Computed values

Ca10Pt7Si3 (space group P6_3/mcm, #193) by r2SCAN => width of hyperbolic range 0.00 eV, mean interband ε2 from 800 to 2500 nm 35